{"formula": "K2NiSb2", "sg": "Cmcm", "xc": "r²SCAN+rVV10", "density ρ [g/cm3]": 4.16, "formation energy with respect to competing phases [meV atom⁻¹]": 34, "cohesive energy (E_coh) [eV atom⁻¹]": 2.89}
{"formula": "OsWSi", "sg": "Pnma", "xc": "DFT-r2SCAN", "density ρ [g/cm3]": 15.75, "formation energy with respect to competing phases [meV atom⁻¹]": 99, "cohesive energy (E_coh) [eV atom⁻¹]": 7.08, "density of states at the Fermi level [per eV per atom]": 0.45}
{"formula": "SnTe", "sg": "Cmcm", "xc": "r²SCAN+rVV10", "density ρ [g/cm3]": 6.46, "formation energy with respect to competing phases [meV atom⁻¹]": 26, "cohesive energy (E_coh) [eV atom⁻¹]": 3.24, "density of states at the Fermi level [per eV per atom]": 0.01, "lab value": "SnTe (Fm-3m): cohesive energy = 568 kJ/mol (heats of formation); SnTe (cubic, Fm-3m): density = 6.45 g/cm³"}
{"formula": "Sn3Ba", "sg": "Pm-3m", "xc": "DFT-r2SCAN", "density ρ [g/cm3]": 6.68, "formation energy with respect to competing phases [meV atom⁻¹]": 164, "cohesive energy (E_coh) [eV atom⁻¹]": 3.31, "density of states at the Fermi level [per eV per atom]": 0.25}
{"formula": "Sb2OS2", "sg": "P4/nmm", "xc": "optB86b-vdW", "density ρ [g/cm3]": 5.34, "formation energy with respect to competing phases [meV atom⁻¹]": 32, "lab value": "Sb2OS2 (kermesite, P-1): density = 4.68 g/cm³"}
{"formula": "BiSn2Te2", "sg": "R3m", "xc": "DFT-r2SCAN", "density ρ [g/cm3]": 7.32, "cohesive energy (E_coh) [eV atom⁻¹]": 2.73, "density of states at the Fermi level [per eV per atom]": 0.514}
{"formula": "CsTlI2", "sg": "P4/mmm", "xc": "r²SCAN+rVV10", "density ρ [g/cm3]": 5.91, "cohesive energy (E_coh) [eV atom⁻¹]": 2.74}
{"formula": "RbLiWO4", "sg": "Pc", "xc": "DFT-r2SCAN", "density ρ [g/cm3]": 4.25, "formation energy with respect to competing phases [meV atom⁻¹]": -10, "cohesive energy (E_coh) [eV atom⁻¹]": 5.50}